Computed values

| compound | symmetry | theory | remark | hole eff. mass (directional harmonic avg.) [mₑ] |
|---|---|---|---|---|
| Au5BiF8 | C2/m, #12 | SOGGA11 | - | 1.011 |
| In3GaAl3As7 | R3m, #160 | r2SCAN | - | 0.184 |
| Mg3PCl3 | Pm-3m, #221 | PBEsol+D3(BJ)+SOC | doubtful | 0.655 |
| ZnHfS3 | R-3c, #167 | vdW-DF3-opt2 | - | 0.384 |